GFN1-xTB (tight binding) predicts that ordered W0.75Mo0.25S1.75Te0.25 (P3m1) (remark: doubtful: it relaxed to a cell whose proportions differ from the given one's by over 8%) has a C13 of 16.27 GPa, a C33 of 103.6 GPa, a C44 of 13.01 GPa and a polycrystalline Poisson's ratio ν (Hill average) of 0.254.

HSE06 gives CuZrN2 (P3m1) a C13 of 98.98 GPa, a C33 of 314.2 GPa, a C44 of 34.93 GPa, a polycrystalline Poisson's ratio ν (Hill average) of 0.393, a v_L (polycrystal) of 6.179 km s⁻¹ and a polycrystalline shear wave velocity of 2.599 km s⁻¹.